Computed values

The reaction B-O + CH3OH → B-OCH3 + H-O of one molecule with one B-O bond in borophosphosilicate glass with three B and two P to 14 Si (modelled as Si28B6P4O75) (at one 1.38 Å bond picked for a low transition state, with the attacked B bonded to 3 O, and the leaving O to 1 B and 1 Si at an angle of 127° to the bond, with the molecule beside it, before it reacts) was studied in r2SCAN+rVV10 (remark: the glass is a bond-switching model), where its B–O distance (attacked atom to leaving atom) equals 1.42 Å, its B(attacked)–O(molecule) distance equals 1.87 Å, its distance between the O of the molecule and the transferred H equals 0.97 Å and its distance between the leaving-group oxygen and the transferring hydrogen equals 2.38 Å.